Computed values

Formula, System, Method, Remark, Smallest As-Ni spacing around the As solute [Å], Smallest As-Si spacing around the As solute [Å], net Bader charge of the As solute [e], Voronoi volume VV of solute As [Å^3]
As_Si at the coincidence-site-lattice interface between Si-terminated NiSi2(111) and N-terminated TiN(111), "energetically preferred site, 0.88 nm² of interface per solute atom, 7:12 surface cells matched at 10.9°, mismatch strain of -2.8% and -2.8% taken up by TiN", r2SCAN meta-GGA, "an idealized interface, with no sites tried inside the TiN", 2.29, 2.68, -0.22, 14.4